Computed values

gas-phase reaction Nb(SiMe3)F4 → NbF4 + SiMe3 | a collision-limit estimate on PBE0-D3(BJ) (remark: not checked against measurements) | log10 of the upper limit to the high-pressure-limit rate constant (s⁻¹) at 200 °C -2.0 | log10 of the upper limit to the high-pressure-limit rate constant (s⁻¹) at 300 °C 1.7 | log10 of the upper limit to the high-pressure-limit rate constant (s⁻¹) at 400 °C 4.2
C in Fd-3m, Ru on C's site, in its lowest form at each charge | r2SCAN | lowest principal value of the defect elastic dipole, q = -1, Fermi energy at the valence-band maximum (expansion positive) 34.5 eV | intermediate principal double-force moment of the defect (elastic dipole, positive = expansive), charge -1, Fermi level at the top of the valence band 34.5 eV | elastic dipole tensor, max. principal value (q = -1, E$_{F}$ at VBM, > 0 for expansion) 41.4 eV
H$_{2}$O adsorbed on CH$_{3}$-terminated Si(111), with one CH$_{3}$ on each top Si atom, coverage 0.87 per nm², intact | r2SCAN+rVV10 | d$_{min}$(H_ads···C_surf), nonbonded 2.48 Å | largest change in O-H bond length on adsorption 0.002 Å
reduced-density amorphous InGaZnO$_{4}$ (ρ = 5.53 g cm⁻³), In atom (with a share of the trapped electrons; neighbours O at 2.16, 2.18, 2.18 and 2.34 Å; nearest metal Zn at 2.57 Å; 2.91 Å from the defect) at interstitial H (charge -1; as a hydroxyl; nearest metals Ga at 2.4 Å, Zn at 2.5 Å, Ga at 2.7 Å, In at 2.9 Å and Zn at 3.0 Å) | LAK on r2SCAN geometries (remark: such values missed their lab check, which had only other elements; a learned potential made the glass; metals trap two of the electrons, and in HSE06 such forms are almost never as stable as charge +1; includes a lasting rearrangement of the glass) | ¹¹⁵In quadrupolar coupling constant C_Q -355 MHz | η (EFG) 0.25
reaction Cu(hfac)2* → Cu(hfac)* + hfac* on Al-terminated θ-CuAl2(001) precovered with 3.8 C2H5 per nm², 1.83 nm² cell, hfac: hexafluoroacetylacetonate | rev-vdW-DF2 (remark: this method missed its lab check on clean surfaces' barriers; the surface itself rearranges; further bonds break past the saddle) | reaction barrier measured from the adsorbed reactant 0.30 eV | transition-state level on the energy profile, with the gas-phase reactant as zero -3.97 eV | change in transition-state energy from the clean surface, with both energies relative to the gas 1.84 eV
isolated system of one neutral rubidium atom and one neutral platinum atom, lowest electronic state found, head-on collision, by centre-of-mass energy | scalar-relativistic CCSD(T) (remark: not checked against measurements; lacks spin-orbit coupling, which matters here) | distance of closest approach r$_{0}$ at E = 1 eV 1.929 Å | distance of closest approach r$_{0}$ at E = 3 eV 1.830 Å | distance of closest approach r$_{0}$ at E = 10 eV 1.651 Å | distance of closest approach r$_{0}$ at E = 30 eV 1.441 Å | distance of closest approach r$_{0}$ at E = 100 eV 1.183 Å
isolated system of one neutral fluorine atom and one neutral potassium atom, lowest electronic state found, relative to the separate atoms | scalar-relativistic PBE0 (remark: not checked against measurements) | interaction energy at a separation of 1.5 Å 0.392 eV | interaction energy at a separation of 1.6 Å -1.683 eV | interaction energy at a separation of 1.8 Å -3.965 eV
hydrolytic cleavage in water of the silicon–chlorine bond on a halogen-etched silicon surface modeled as a Si(SiH$_{3}$)$_{3}$–Cl cluster, 3 further explicit waters, in pure water, associative path | DLPNO-CCSD(T)/CBS//B3LYP-D4 plus ωB97M-V/SMD solvation (remark: this method missed its lab check) | free energy of activation ΔG$_{act}$ (25 °C, max. rise from reactants or any prior minimum) 39.2 kJ/mol | log10 of the pseudo-first-order Eyring rate constant per bond in s⁻¹ at 25 °C in pure water 5.9
Ge-Ge bond breaking by H$_{3}$PO$_{4}$ in aqueous germanium etching (cluster model GeH$_{2}$(GeH$_{3}$)-GeH$_{3}$), 3 further explicit waters, etchant at 1 mol/L, direct path with no adduct | B3LYP-D4/C-PCM (remark: this method missed its lab check; ωB97M-V's barriers for Ge and SiGe are far above those from measured etch rates) | free-energy increase ΔG at 25 °C between the two states identified by ωB97M-V as setting the barrier 175.3 kJ/mol
bcc W(110) with one adsorbed W atom per cell, 114 Å² surface cell | LAK + Boltzmann transport (remark: the same calculation in r2SCAN missed its lab check) | fraction of drift momentum lost in surface scattering, 1 - p (0 if specular) 0.368 | resistivity increase due to surface scattering times film thickness, per surface, for thick films, averaged over the direction of current flow 6.00 μΩ cm nm | resistivity increase due to surface scattering times film thickness, per surface, for thick films carrying current along [001] 7.77 μΩ cm nm | resistivity increase due to surface scattering times film thickness, per surface, for thick films carrying current along [1$\bar{1}$0] 4.23 μΩ cm nm | diffuse surface scattering cross section per defect 38.6 Å² | added resistivity × thickness versus the clean surface, scaled to one defect per nm² 6.30 μΩ cm nm
the reaction MoO2Br2* + Si* → MoO2Br* + SiBr* on Si-terminated tetragonal MoSi2(112) precovered with 12.1 O per nm², 1.24 nm² cell | rev-vdW-DF2 (remark: this method missed its lab check on clean surfaces' barriers; the surface itself rearranges; the layer has a lower arrangement that the search missed; the barrier may be too high, as the path starts above the reactants' lowest state; the saddle has no imaginary mode on a rigid slab; the layer rearranges into a higher form than its reference, and a lower one may exist; may include a further rebuilding of the surface) | transition-state energy relative to the separately adsorbed products 2.82 eV
gaseous TeEt2, name: diethyltellurium | binary-encounter-Bethe (BEB) theory on Hartree-Fock orbitals with an ωB97M-V threshold (remark: not checked against measurements) | electron-impact TICS at 50 eV 16.2 Å² | electron-impact TICS at 70 eV 16.6 Å² | electron-impact TICS at 100 eV 15.7 Å² | electron-impact TICS at 200 eV 11.9 Å² | electron-impact TICS at 500 eV 6.78 Å² | electron-impact TICS at 1000 eV 4.06 Å²
isolated system of one neutral boron atom and one neutral arsenic atom, lowest electronic state found | scalar-relativistic r2SCAN | HOMO energy at 0.35 Å -3.47 eV | HOMO energy at 0.4 Å -4.70 eV | HOMO energy at 0.45 Å -6.93 eV | HOMO energy at 0.5 Å -7.87 eV | HOMO energy at 0.6 Å -7.99 eV | HOMO energy at 0.7 Å -7.74 eV
surface step SiI$_{3}$OC(CH$_{3}$)(CHC(CH$_{3}$)(O))* → SiI$_{2}$OC(CH$_{3}$)(CHC(CH$_{3}$)(O))* + I* on the Co/Si-terminated CoSi(100) surface | optB88-vdW//rev-vdW-DF2 (remark: the same calculation in rev-vdW-DF2 missed its lab check; a lower, chelated state may have been missed) | reaction barrier measured from the adsorbed reactant 0.24 eV
hydroxylated m-ZrO$_{2}$($\bar{1}$11) slab carrying 4.5 bridging OH per nm², bis(ethylcyclopentadienyl)ruthenium adsorbed on a full inhibitor layer of ethanol (bound by EtOH + OH* → C2H5O* + H2O; 4.5 per nm²), less one molecule per cell,, 1.33 nm² cell | r2SCAN+rVV10 | closest C···Zr contact, C of the molecule to Zr of the surface 3.74 Å | height of the precursor Ru atom above the topmost heavy atom of the undisturbed layer 1.5 Å | Bader charge of the adsorbate 0.01 e
Pb in Fm-3m, A step (close-packed, with a square microfacet) on the (111) surface, unreconstructed, one layer high, from the vicinal (223) surface with terraces 14.1 Å wide | r2SCAN+rVV10 on rescaled PBEsol geometries (remark: rough, as it depends on the slab's thickness; such dipoles came out smaller than the few measured ones) | dipole moment per step-edge period μ$_{step}$ (positive for a work function decrease) -0.031 D
Y$_{5}$Ge$_{4}$ in Cmce, r2SCAN structure, axes b < c < a | PBEsol + Boltzmann transport with a constant mean free path (remark: the same calculation in r2SCAN missed its lab check; so anisotropic that a polycrystal's value can lie far from the mean) | ordinary R$_{H}$ at 295 K (H ∥ a, low-field limit, negative if electron-like) 12.6 ×10⁻¹⁰ m³/C | ordinary R$_{H}$ (B ∥ b, B → 0, 295 K) 13.5 ×10⁻¹⁰ m³/C | R$_{H}$ (ordinary, B → 0, B ∥ c, T = 295 K, negative if electron-like) 9.21 ×10⁻¹⁰ m³/C | orientationally averaged weak-field ordinary Hall coefficient at 295 K 11.8 ×10⁻¹⁰ m³/C
gas-phase ion-pair formation e⁻ + AlH3(py) → AlH2(py)⁺ + H⁻ + e⁻, py: pyridine | r2SCAN-D4//ωB97X-D3(BJ) (remark: not checked against measurements) | minimum energy thermochemically required for the reaction at 0 K 7.95 eV
transformation of HF plus GeH$_{2}$(OH)(SiH$_{3}$) into GeH$_{2}$F(OH) plus SiH$_{4}$ under aqueous conditions, undissociated molecules at 1 mol/L in pure water, no explicit solvent | ωB97M-V/C-PCM//B3LYP-D4 (remark: checked against only a few measurements) | Δ$_{r}$G(25 °C) -63.5 kJ/mol
isolated slab with 5 metal-atom layers built from bulk P21/c HfO$_{2}$ in the (111) orientation, with 2 × (O replaced by 2 F) on each face per 49 Å² cell | r2SCAN+rVV10 (remark: not checked against measurements; the k-mesh can miss a band edge) | average ionization potential of the two surfaces 8.55 eV | E$_{vac}$ − E$_{CBM}$ averaged over both faces 3.83 eV | calculated energy band gap (counting any surface states) 4.73 eV
amorphous SiO2 with 4.1 OH per nm², loss peak (mostly the Si-O stretch of O bonded to Hf and Si) in the infrared difference spectrum (after less before, reacting groups only, field normal to the surface, 20 cm-1 line width) of the step O-H* + (O)2HfCl2* → (O)3HfCl* + HCl (earlier: HfCl4 binds at O-H and loses Cl as HCl, then the grafted group loses Cl as HCl to another O-H), 1.5 nm² cell | r2SCAN+rVV10 (remark: not checked against measurements; one small patch, and a learned potential made the glass; the product may have lower forms) | IR band strength lost per cell, taken as that of one line with the same peak amplitude 410 km/mol
amorphous Ga-Zn oxide (Ga:Zn = 1:1), O atom (bonded to 2 Ga and 1 Zn; 3.43 Å from the defect) at interstitial H (charge -1; as a hydroxyl; nearest metals Ga at 2.2 Å, Ga at 2.4 Å, Zn at 2.4 Å, Zn at 2.6 Å and Zn at 2.7 Å) | r2SCAN (remark: such values missed their lab check; a learned potential made the glass; metals trap two of the electrons, and in HSE06 such forms are almost never as stable as charge +1; includes a lasting rearrangement of the glass) | electric quadrupole coupling constant C_Q of the O-17 nucleus 5.46 MHz | η (EFG) 0.70
CH$_{3}$CH$_{2}$OH* → CH$_{3}$CHOH* + H* on Rh(111) precovered with 6.0 Cl/nm², 1.01 nm² cell | RPBE//rev-vdW-DF2 | reaction barrier measured from the adsorbed reactant 1.14 eV | transition-state energy relative to the separately adsorbed products 0.44 eV | change in transition-state energy from the clean surface, with both energies relative to the gas 0.36 eV
interstitial O in non-crystalline In$_{2}$O$_{3}$, charge -2, as an oxide ion, with O bonded to In at 2.11 Å, In at 2.12 Å, In at 2.26 Å, In at 2.47 Å | r2SCAN (remark: a learned potential made the glass) | wavenumber of the highest harmonic normal mode of the defect in a frozen host 589 cm⁻¹ | atoms-in-molecules (AIM) charge on that oxygen atom -1.29 e
the reaction Mo(NH3)I* → MoI* + NH3* on Mo/N-terminated β-Mo2N(001) | RPBE//rev-vdW-DF2 | reaction barrier measured from the adsorbed reactant 0.90 eV
reaction NiCp2(g) + SiH3N(CH3)2(g) → NiSi(s) + 2 CpH(g) + CH3NCH2(g) + H2(g) | ωB97M(2) with measured sublimation enthalpies and rev-vdW-DF2's formation energy of the solid (remark: the same calculation in ωB97M-V missed its lab check) | ΔH(298 K) of reaction 0.39 eV
amorphous 4:2:3 indium-gallium-zinc oxide, O atom (bonded to 1 In and 2 Ga at 1.84 to 2.23 Å), defect-free, quenched sample 4 | HSE06 on r2SCAN geometries (remark: such values missed their lab check; a learned potential made the glass; the sign means little, as η is near 1) | electric quadrupole coupling constant C_Q of the O-17 nucleus 5.51 MHz
SiH(CH$_{3}$)$_{3}$* → SiH(CH$_{3}$)$_{2}$* + CH$_{3}$* on Co(0001) | harmonic transition-state theory on RPBE//rev-vdW-DF2 (remark: it probably has a faster way to split) | base-10 logarithm of the per-site reverse rate constant in s⁻¹ at 300 °C and unit coverages -8.5 | log10 of the reaction probability per incident gas molecule at 300 °C -24.1
monoclinic P21/c HfO$_{2}$ with 12.5% cation-site Tm doping and 3.12% of O sites vacant for charge compensation, stress-free, one quasi-random Hf28Tm4O62 cell | r2SCAN+rVV10 | average Bader charge of Tm 2.21 e | average Bader charge of Hf 2.71 e | average Bader charge of O -1.37 e
clean Mo(110) vs. a-Si$_{3}$N$_{4}$ bearing 4.3 NH$_{2}$/nm² and 4.3 NH/nm², initial uptake of MoCl5 after the inhibitor trichloro(propyl)silane (100 Pa; a full layer wherever it stays), precursor at 10 Pa | transition-state theory on optB88-vdW//r2SCAN+rVV10 (no better than guessing on published processes) (remark: r2SCAN+rVV10 missed its lab check on sticking probabilities; first steps on ideal surfaces, not a film's selectivity; one patch of a glass that a learned potential made; the slab has a lower form; this approach missed its lab check on selectivity; uptake on Mo(110) is rough; uptake on Si3N4 is rough) | base-10 logarithm of the uptake rate on Mo(110) relative to Si$_{3}$N$_{4}$ at 400 °C 11.7
the first intermediate in the aqueous oxidation of the Ge-Si bond of Ge(SiH3)3-SiH3 (a cluster model of SiGe) by HO2⁻, 3 further explicit waters, etchant at 1 mol/L, multistep oxidation; at this point: with the bond whole | B3LYP-D4/C-PCM | Ge(central)–Si(leaving) bond length 2.911 Å
gas-phase InCl(OH) fragmenting into In(OH) and atomic chlorine | ωB97M-V//ωB97X-D3(BJ) (remark: not checked against measurements) | bond cleavage energy at 0 K 2.01 eV